amorphous InGaZnO_x (In/Ga/Zn molar ratio 1/1/4), Zn atom (neighbours O at 1.95, 1.97 and 1.97 Å; nearest metal Zn at 2.72 Å; 2.11 Å from the defect) at an O vacancy (charge +1; the missing O was bonded to 4 Zn; nearest metals Zn at 1.8 Å, Zn at 2.1 Å, Zn at 3.1 Å, Zn at 3.2 Å and In at 3.4 Å) by HSE06 on r2SCAN geometries (remark: a learned potential made the glass; it may ionize in a larger cell; this form is never the stable one in HSE06) => s-projected atomic spin population (PAW sphere) 0.061 electrons, α minus β p-electron population in the atom's PAW sphere 0.052 electrons, d contribution to the atomic spin moment inside the PAW sphere 0.003 electrons
Al$_{2}$O$_{3}$ on In$_{0.5}$Ga$_{0.5}$As(001) (As-term.), As atom (bonded to 1 Ga at 2.42 Å, 1 Al at 2.47 Å and 1 In at 2.66 Å; 5.5 Å from the defect's centre; 1.0 Å into the In0.5Ga0.5As from the interface) at a regular As-As bond with added 2 H (charge 0; 1.2 Å into the In0.5Ga0.5As from the interface) in a stack by HSE06 ΔSCF (remark: atoms' shifts narrowly missed their lab check; one small model of the interface; the alloy is an ordered stand-in; atoms move off their sites) => XPS binding-energy shift of As 3d from the same atom's defect-free value 0.24 eV
CdF$_{2}$(111) surface, reaction Cd* + TMEDA(g) → Cd(TMEDA)* (TMEDA = tetramethylethylenediamine) at a top Cd atom (originally bonded to 7 F), cell area 1.50 nm² by ωB97M-V//r2SCAN+rVV10 (remark: not checked against measurements) => reaction energy for uptake of the ligand -1.51 eV
O vacancy in the near-interface region of SiO$_{2}$ on strained Si$_{0.75}$Ge$_{0.25}$(001) (matched to Si), 0.4 Å from interface 1 on the amorphous SiO$_{2}$ side by r²SCAN (remark: one site in one model; shallow levels aren't counted) => charge state with the lowest formation energy at every Fermi level in the Si$_{0.75}$Ge$_{0.25}$ gap 0.00 e
antiparallel bilayer of GaSe-type AlSe in AbbA BaaB stacking, stacking order: bottom → top, anions: uppercase by rev-vdW-DF2 (remark: not checked against measurements) => rigid-layer shear mode frequency 14.3 cm-1, rigid-layer breathing mode frequency 30.5 cm-1
ZrSi2 (Cmcm), Ir migration by the vacancy mechanism, on Zr's site, paired with a vacancy of Zr, axes c < a < b by r²SCAN => net atomic charge of Ir from Bader analysis, lowest-energy state -2.89 e, magnetic moment of Ir in the lowest-energy state 0 Bohr magnetons, ground-state relaxation volume 2.4 Å3, d$_{min}$(Ir-Si) in the lowest-energy configuration 2.28 Å, d$_{min}$(Ir-Zr) in the lowest-energy configuration 2.89 Å
c-indium oxide, selenium substituting for oxygen, M$_{tot}$ = 1 μ_B at q = +3, M$_{tot}$ = 0 μ_B at q = +2, metastable state at q = +3 by HSE (remark: it has rearranged away from the named sites; one charge is never the lowest (negative U); such values missed their lab check) => full width at half maximum of the emission band at 0 K for electron capture at charge +3 0.47 eV
ruthenium (P6$_{3}$/mmc), free-standing 0.68 nm thick (11-20) film, 5 atomic layers thick, top surface covered by an ordered hydrogen overlayer at 5 atoms nm⁻², T = 300 K, current ∥ [0001] by RPBE on rescaled r2SCAN geometries (remark: not checked against measurements; functionals differ widely on its moments) => ballistic Landauer conductance per unit width at μ − E$_{F}$ = -0.2 eV 9.16 G₀/nm, ballistic Landauer conductance per unit width at μ − E$_{F}$ = -0.1 eV 8.87 G₀/nm, ballistic Landauer conductance per unit width at μ − E$_{F}$ = +0.1 eV 8.35 G₀/nm, ballistic Landauer conductance per unit width at μ − E$_{F}$ = +0.2 eV 9.31 G₀/nm
cadmium telluride, copper substituting for cadmium, lowest formation energy configuration for each q by r²SCAN (remark: not checked against measurements) => relaxation volume ΔV$_{rel}$ of the -1 charge state, Fermi energy at the valence band edge -24.9 Å3, charge-state -1 relaxation volume, Fermi level pinned to the conduction band edge -37.6 Å3, strain derivative of the defect formation energy, dE_f/dε, for biaxial tension in the (001) plane, q = -1, E$_{F}$ at the VBM 41 meV/%, linear coefficient of E$_{f}$(ε) for uniaxial stress in the [110] direction, ε > 0 in tension, charge state -1, ε$_{F}$ at the VBM 21 meV/%
single Au adatom on α-cristobalite SiO2(101) with 2.4 OSiMe3 and 2.4 OH per nm², unreacted on the surface by GGA-PBEsol (remark: the same calculation in r2SCAN+rVV10 missed its lab check; may include a change of the surface itself; an atom lies within the surface) => energy released on adsorbing a free atom from vacuum (positive if exothermic) 0.42 eV
3C-silicon carbide, silicon self-interstitial, 3C polytype, charge +3, spin 1/2, about C3v symmetry, nucleus: C with 4 Si at 1.87 to 1.89 Å, 5.65 Å from the atom with the most spin, mean of 4 alike by DD-PBE0 on HSE06 geometries (remark: the cell is far too small for this state) => A$_{iso}$(¹³C) 17.5 MHz, anisotropic ¹³C HFC A$_{aniso}$ (A∥ = A$_{iso}$ + 2A_aniso) 0.02 MHz, net spin within the atom's Voronoi cell 0.003 electrons
AuAl2 (Fm-3m), Rh on Al's site by PBEsol on r2SCAN geometries (remark: not checked against measurements) => solution energy of Rh relative to bulk Rh and bulk Al 1.13 eV
interstitial H in amorphous Ga-Sn-Zn-O with an Ga:Sn:Zn atomic ratio of 1:2:4 by HSE (remark: a learned potential made the glass; not checked against measurements; the RPA puts such levels lower in energy) => standard deviation of the (+1/-1) charge transition level over sites 0.25 eV, std. dev. of ε(+1/-1) across sites, each charge state taken after any hop to lower energy 0.25 eV, σ[ε(+1/-1)] over sites (q = -1: hydride only) 0.18 eV
an As vacancy near the interface of pseudomorphic In0.5Ga0.5As on InP(001), 0.8 Å into the In0.5Ga0.5As from interface 1 by TASK (remark: one site in one model; one charge is only metastable; the same calculation in HSE06 missed its lab check) => thermodynamic charge transition level ε(+3/+2) referenced to the In$_{0.5}$Ga$_{0.5}$As valence band maximum -0.29 eV, thermodynamic charge transition level ε(+3/+1) referenced to the In$_{0.5}$Ga$_{0.5}$As valence band maximum -0.51 eV, thermodynamic charge transition level ε(+2/+1) referenced to the In$_{0.5}$Ga$_{0.5}$As valence band maximum -0.73 eV, thermodynamic charge transition level ε(-1/-2) referenced to the In$_{0.5}$Ga$_{0.5}$As valence band maximum 1.17 eV, thermodynamic charge transition level ε(-2/-3) referenced to the In$_{0.5}$Ga$_{0.5}$As valence band maximum 1.23 eV
WF$_{6}$ (g) + 3 CH$_{3}$CH$_{2}$OH (g) = W (s) + 3 CH$_{3}$CHO (g) + 6 HF (g) by optB88-vdW//rev-vdW-DF2 (remark: this method missed its lab check, putting depositions too far uphill) => E$_{elec}$(products) − E$_{elec}$(reactants) 5.76 eV, reaction free energy at 200 °C with each gas at 1 bar 1.82 eV, reaction free energy at 300 °C with each gas at 1 bar 1.09 eV, reaction free energy at 400 °C with each gas at 1 bar 0.36 eV
ordered Mg$_{0.5}$Zn$_{0.5}$Se (P$\bar{4}$m2), tantalum substituting for zinc, ordered alloy, at the chemical-potential limit that minimizes the defect formation energy, μ_Ta = -0.11 eV and μ_Zn = -0.21 eV referenced to the elements by r2SCAN+rVV10 with HSE06 band edges (remark: an unsure finite-size correction; not checked against measurements) => formation energy at the VBM for charge state +3 -1.13 eV
Ir(MeCp)(chd) adsorbed on Ir(100), chd: 1,3-cyclohexadiene by detailed balance with unit sticking on RPBE//rev-vdW-DF2 (remark: the same calculation in rev-vdW-DF2 missed its lab check on binding energies; an adsorbate's ring lies on the surface, and has nearly left its metal) => base-10 logarithm of the desorption rate constant in s⁻¹ at 200 °C -0.5, base-10 logarithm of the desorption rate constant in s⁻¹ at 300 °C 3.0, base-10 logarithm of the desorption rate constant in s⁻¹ at 400 °C 5.4
zinc oxide, silver–aluminum complex (Ag$_\text{Zn}$–Al$_\text{Zn}$), charge 0, atom: Al with 4 O at 1.74 to 1.80 Å, part of the defect by r2SCAN ΔSCF (remark: such values missed their lab check, which had only other elements) => Al 2p binding energy minus that of aluminum substituting for zinc in charge state +1 -0.57 eV, Al 2p initial-state CLS vs. Al_Zn (q = +1) -0.56 eV, final-state contribution to the Al 2p core-level shift relative to Al on the Zn site in charge state +1 -0.01 eV
Si0.5Ge0.5(100)-(2×1), with one H on each dimer atom, etch step (*Ge)(*Si)(*SiH)GeH + H(g) → (*Ge)(*Si)GeH2 + *SiH• (H• breaking the Ge-Si dimer bond, from the Ge side), at a site with one Ge that starts bonded to H at 1.54, Si at 2.40, Si at 2.46 and Ge at 2.44 Å, whose 2.46 Å bond breaks, 1.22 nm² cell by r2SCAN+rVV10 (remark: one random arrangement of the alloy) => dipole change Δμ per cell along the outward surface normal (adsorbed-product state minus starting surface) 0.00 e Å
interstitial hydrogen near the interface of a HfO$_{2}$ layer on Ga-terminated GaAs(001), 0.1 Å into the amorphous HfO2 from interface 2, the lower cation-terminated (001) face of GaAs against HfO2, bonded to 1 O at charge +1, bonded to 1 Ga + 1 Hf at charge -1 by HSE (remark: one site in one model; the H stays a proton, with its electrons on the stack's own atoms; this method missed its lab check) => effective Hubbard correlation energy U of the defect at charge 0 -0.93 eV
bare m-ZrO$_{2}$($\bar{1}$11) surface, C atom (bonded to H, 2 C and Ru; one of 7 alike) of intact adsorbed Ru(EtCp)2, θ = 0.75 nm⁻² by r2SCAN ΔSCF on r2SCAN+rVV10 geometries (remark: not checked against measurements) => core-level C 1s binding-energy shift (relative to C bonded to H, 2 C and Ru in gaseous Ru(EtCp)2, a mean over 7 such atoms) 0.18 eV, initial-state part of the C 1s shift (relative to C bonded to H, 2 C and Ru in gaseous Ru(EtCp)2, a mean over 7 such atoms) 0.99 eV, final-state (screening) part of the C 1s shift (relative to C bonded to H, 2 C and Ru in gaseous Ru(EtCp)2, a mean over 7 such atoms) -0.81 eV
gaseous Cr(CO)4(PF3)⁺, doublet, cation of: tetracarbonyl(trifluorophosphine)chromium by ωB97X-D3(BJ) (remark: a ground state's spin is unsure) => highest CO ligand spin population (Hirshfeld) 0.05, Hirshfeld spin population on the trifluorophosphine ligand 0.01
CH$_{3}$CH$_{2}$OH* → CH$_{3}$CH$_{2}$O* + H* on EtCp-precovered Mo(110) (2.3 EtCp/nm²), A = 1.75 nm² by RPBE//rev-vdW-DF2 (remark: the reactant is unbound in this method, so this means little) => activation energy (E$_{a}$) relative to the adsorbed reactant state 0.49 eV
gas-phase dissociation Zr(GeH3)(NMe2)3 → Zr(NMe2)3 + GeH3 by ωB97M-V//ωB97X-D3(BJ) (remark: not checked against measurements) => bond dissociation energy (BDE) at 0 K 2.92 eV